Simulation summary

compound  symmetry  method  result
Ga5PNAs2Sb  Cm, no. 8  r2SCAN  average bond length from N to its 4 closest atoms 2.081 Å; average bond length from P to its 4 closest atoms 2.391 Å
ordered Ga2.5Al0.5NAs2  Cm, no. 8  r2SCAN  average bond length from N to its 4 closest atoms 2.066 Å
Ga5AlPNAs4  Cm, no. 8  r2SCAN  average bond length from N to its 4 closest atoms 2.099 Å; average bond length from P to its 4 closest atoms 2.344 Å
Ga6Al4As3NP6  C2, no. 5  r2SCAN  average bond length from N to its 4 closest atoms 2.022 Å; average bond length from As to its 4 closest atoms 2.433 Å